Calculated properties

According to r2SCAN+rVV10 shifted to the HSE06 gap, Na₂CaIrCl₈ in P2/m has a refractive index at 589 nm (at 21° from a) of 1.11, a refractive index at 589 nm (at 22° from c) of 1.39 and a refractive index at 589 nm (along b) of 2.00.
According to r2SCAN meta-GGA, TiNiGe in Pnma has an elastic constant (C44) of 93.7 GPa, an elastic constant (C55) of 96.1 GPa and an elastic constant (C66) of 117 GPa.
According to r2SCAN meta-GGA, Ba₂Ti₂Fe₂As₄O in I4/mmm has a site moments (Ti) of 0.38 μB.
At the r2SCAN meta-GGA level, ZrTi₂Ni₂Pd₂As₄ in Pm shows an elastic constant (C11) of 196 GPa, an elastic constant (C12) of 104 GPa, an elastic constant (C13) of 94.6 GPa, an elastic constant (C22) of 215 GPa, an elastic constant (C23) of 112 GPa and an elastic constant (C33) of 254 GPa.
According to r2SCAN+U, Cu2Mn(PO4)2 in P1 has a bulk modulus of 85 GPa.
At the r2SCAN+U level, Rb₃Pb₂MnF₉ in P-3m1 shows a magnetisation of 0.20 T.
According to r2SCAN meta-GGA, SrNb(BO₃)₂ in P-1 has an energy of formation of -2.84 eV per atom.
According to r2SCAN+rVV10, CsRbGa2Br8 in R-3 has a mean Bader basin volume (Cs) of 39.5 Å³, a mean Bader basin volume (Rb) of 30.6 Å³, a mean Bader basin volume (Ga) of 12.6 Å³ and a mean Bader basin volume (Br) of 42.0 Å³.
At the r2SCAN meta-GGA level, Hf₂Ru₅GaSi₂ in P4/mbm shows a states at Fermi level with spin-orbit coupling of 0.30 per eV per atom.
According to r2SCAN+U+rVV10, C12H18Dy2N2NiO20 in P-1 has a mean Bader charge (N) of -1.11 e, a mean Bader charge (H) of 0.37 e, a mean Bader charge (Dy) of 2.31 e, a mean Bader charge (Ni) of 1.31 e, a mean Bader charge (C) of 1.25 e and a mean Bader charge (O) of -1.27 e.
According to r2SCAN+U, CsGdMnO₃ in Cmcm has a nearest neighbours (Mn–O) of 1.96 Å, a nearest neighbours (Gd–O) of 2.34 Å and a nearest neighbours (Cs–O) of 3.14 Å.
At the r2SCAN meta-GGA level, CsPdTc₂O₈ in C2/m shows an electrons per atom (filled shells, Cs 5p) of 6.0, a band centre from the valence band top (filled shells, Cs 5p) of -8.21 eV, an electrons per atom (filled shells, Pd 4d) of 8.6, a band centre from the valence band top (filled shells, Pd 4d) of -1.94 eV, an electrons per atom (filled shells, Tc 4d) of 4.3 and a band centre from the valence band top (filled shells, Tc 4d) of -6.86 eV.
At the r2SCAN meta-GGA level, CaMnCoP₂ in I-4m2 shows a log moment slope with log volume of 1.59 and a hydrostatic bulk modulus of 55.6 GPa.
At the r2SCAN meta-GGA level, potassium hexafluororhodate(IV) in P-3m1 shows an electrons per atom (filled shells, K 3p) of 6.0, a band centre from the valence band top (filled shells, K 3p) of -11.25 eV, an electrons per atom (filled shells, Rh 4d) of 6.6, a band centre from the valence band top (filled shells, Rh 4d) of -3.38 eV, an electrons per atom (filled shells, F 2p) of 5.6 and a band centre from the valence band top (filled shells, F 2p) of -3.57 eV.
At the r2SCAN meta-GGA level, Ti₅RhGa₂ in I4/mmm shows a states at the Fermi level per eV per atom of its element (Ti 3d) of 0.80, a states at the Fermi level per eV per atom of its element (Rh 4d) of 0.37, a states at the Fermi level per eV per atom of its element (Ga 4s) of 0.011 and a states at the Fermi level per eV per atom of its element (Ga 4p) of 0.20.
According to r2SCAN meta-GGA, Er3InN in Pm-3m has an elastic constant (C11) of 206 GPa, an elastic constant (C12) of 46.6 GPa and an elastic constant (C44) of 73.0 GPa.
At the r2SCAN+rVV10 level, C11H12O5S in P-1 shows a bulk modulus of 15 GPa.
According to r2SCAN meta-GGA, CaNiAlSi2 in I-4m2 has a plasma frequency of 4.32 eV, a rms Fermi velocity of 6.90 ×10⁵ m/s, a resistivity times mean free path of 18.8 ×10⁻¹⁶ Ω m², a lowest plasma frequency of 3.57 eV, a highest plasma frequency of 4.65 eV and a resistivity times mean free path along best axis of 16.9 ×10⁻¹⁶ Ω m².
According to r2SCAN+U, Mg₂NiIrO₆ in P2₁/c has an elastic constant (C46) of -0.1 GPa.
According to HSE06 hybrid DFT, Mo₂(PO₄)₃ in P1 has a sizes of the largest moments within atomic spheres (Mo) of 1.10 μB.
According to r2SCAN meta-GGA, silver tantalate in R-3c has a gap slope with pressure of -8.6 meV/GPa, a calculated gap slope with log volume of 1.68 eV, a calculated least direct gap slope with log volume of 1.28 eV and a hydrostatic bulk modulus of 195 GPa.
At the r2SCAN meta-GGA level, LiBaZr2F11 in I4/m shows a bulk over shear modulus of 2.02, a longitudinal sound speed of 4.80 km/s, a transverse sound speed of 2.62 km/s, a mean sound speed of 2.92 km/s, a Debye temperature of 374 K and a minimum lattice thermal conductivity of 1.0 W/(m K).
At the r2SCAN+U+rVV10 level, Rb2WI2Br4 in I4/mmm shows a mean Bader charge (Rb) of 0.86 e, a mean Bader charge (W) of 1.72 e, a mean Bader charge (I) of -0.54 e and a mean Bader charge (Br) of -0.59 e.
According to r2SCAN meta-GGA, LaCoP in I4₁md has a band centre from the Fermi level (filled shells, P 3p) of -3.68 eV.